First-principles data

Crystal & Symmetry & Functional & Static dielectric constant & lab value \\
\hline
Ra$_2$ZrSe$_4$ & I4/mmm, #139 & r2SCAN+rVV10 & 38.2 & - \\
ZnBe(SeCN)$_4$ & P$\bar{4}$, #81 & r2SCAN & 3.9 & - \\
SnNaBr3 & P31c & r2SCAN+rVV10 & 36.9 & - \\
RbBr$_3$ (rubidium tribromide) & Pnma, #62 & r2SCAN & 7.3 & - \\
RbScCl$_2$F$_2$ & P4/mmm, #123 & r2SCAN & 7.1 & - \\
Pb$_2$B$_2$O$_5$ & P$\bar{1}$, #2 & r2SCAN & 24.4 & - \\
Pb$_3$UO$_6$ & Pnma, #62 & r2SCAN & 32.5 & - \\
CsSb(OH)$_4$ & C2, #5 & HSE06 & 7.8 & - \\
Sr$_2$LaNbO$_6$ & P2$_1$, #4 & r2SCAN & 27.6 & Sr(La0.5Nb0.5)O3 (alloy, P21/c): static permittivity 37 (ceramic, microwave) \\
NaLiZnBr$_4$ & Pc, #7 & r2SCAN+rVV10 & 4.6 & - \\
La$_2$(CN$_2$)NCl & Cmmm, #65 & r2SCAN & 16.3 & - \\
Cs$_2$NaBAs$_2$ & Immm, #71 & r2SCAN+rVV10 & 8.8 & - \\
CsYHgTe3 & Cmcm & r2SCAN+rVV10 & 13.4 & - \\
O2-type lithium cobaltate & - & r2SCAN+U & 11.9 & - \\
Na$_2$HgSe$_2$ & Ibam, #72 & r2SCAN+rVV10 & 19.4 & - \\
Nd$_2$WO$_6$ (neodymium oxytungstate) & P2$_1$2$_1$2$_1$, #19 & r2SCAN & 18.1 & - \\
Cd$_2$At$_2$IO$_9$(IO$_3$) & P2$_1$, #4 & r2SCAN+D4 & 14.8 & - \\
Zn$_4$TeS$_3$ & P$\bar{4}$3m, #215 & r2SCAN & 9.4 & - \\
RbAgAu2Te2 & C2/m & r2SCAN+rVV10 & 9.6 & - \\
TaNbO$_5$ & Pmn2$_1$, #31 & PBE+D3 & 28.4 & - \\
sulvanite copper niobium selenide & - & r2SCAN+rVV10 & 7.5 & - \\
TlSeCN & P4/nmm, #129 & r2SCAN+rVV10 & 16.5 & - \\
KBeF$_3$ (potassium trifluoroberyllate) & Cmc2$_1$, #36 & r2SCAN+rVV10 & 4.6 & - \\
Li4Sr3Si2N6 & C2/m & r2SCAN & 20.9 & - \\